Computed values

Task: estimate the r2SCAN+rVV10 result for the (010) face of barium strontium titanium selenide BaSrTiSe4 [P2_1/m] (outermost layer Se, subsurface BaSrTiSe2).
Answer: tensile surface stress averaged over directions 0.0 N/m

Task: estimate the DFT (r2SCAN) result for the (0001) face of platinum silicide Pt2Si3 [P6_3/mmc] (outermost layer half a plane of Si, subsurface Pt).
Answer: tensile surface stress averaged over directions -0.8 N/m

Q: What does DFT (r2SCAN) give for the (10-10) surface of Zr5AlSb3 [P63/mcm] (ending in Sb over Zr)?
A: The tensile surface stress averaged over directions is 2.3 N/m.

Task: estimate the DFT (r2SCAN) result for the (10-12) face of strontium copper arsenide SrCuAs [P6_3/mmc] (outermost layer CuAs, subsurface 2 Sr).
Answer: tensile surface stress averaged over directions 0.1 N/m

Task: estimate the DFT (r2SCAN) result for the (001) surface of Ca3Au [Pnma] (ending in Au over Ca).
Answer: tensile surface stress averaged over directions -0.6 N/m

Q: What does r2SCAN+rVV10 give for the (110) face of titanium telluride TiTe4 [P4/mcc] (outermost layer Te, subsurface Te and Ti)?
A: The tensile surface stress averaged over directions is -0.1 N/m.

Task: estimate the DFT (r2SCAN) result for intermetallic VAuGa(101) [P4/nmm] (outermost layer Ga, subsurface V).
Answer: tensile surface stress averaged over directions 1.6 N/m

Task: estimate the r2SCAN+rVV10 result for Ba2Ge2Te5(100) [Pna2_1] (outermost layer Te, subsurface Ge and Te).
Answer: tensile surface stress averaged over directions 0.9 N/m

Task: estimate the DFT (r2SCAN) result for hexagonal GdH3(0001) [P-3c1] (outermost layer 3 H, subsurface H).
Answer: tensile surface stress averaged over directions 1.2 N/m

Q: What does DFT (r2SCAN) give for the (101) face of yttrium palladium arsenide YPd5As [P4/mmm] (outermost layer half a plane of Pd, subsurface Pd and Pd)?
A: The tensile surface stress averaged over directions is 0.3 N/m.

Q: What does r2SCAN+rVV10 give for the (110) surface of PbLa3I3 [I4132] (ending in half a plane of La2I4 over PbLa3I3)?
A: The tensile surface stress averaged over directions is 0.1 N/m.

Q: What does DFT (r2SCAN) give for the (10-1) face of calcium bismuth oxide CaBi2O4 [C2/m] (outermost layer O, subsurface O and Bi)?
A: The tensile surface stress averaged over directions is -0.1 N/m.

Task: estimate the DFT (r2SCAN) result for the (110) surface of Sc2AlSi2 [P4/mbm] (ending in half a plane of Al over Sc).
Answer: tensile surface stress averaged over directions 0.7 N/m

Task: estimate the r2SCAN+rVV10 result for the (101) face of beryllium tin antimonide BeSnSb2 [I-42d] (outermost layer half a plane of Sb, subsurface Sn).
Answer: tensile surface stress averaged over directions 1.4 N/m

Q: What does DFT (r2SCAN) give for the (10-10) face of praseodymium vanadium germanide PrVGe3 [P6_3/mmc] (outermost layer Ge, subsurface Pr)?
A: The tensile surface stress averaged over directions is 3.0 N/m.

Q: What does r2SCAN+rVV10 give for the (110) face of bismuth sulfide BiS2 [C2/m] (outermost layer Bi, subsurface S)?
A: The tensile surface stress averaged over directions is 0.1 N/m.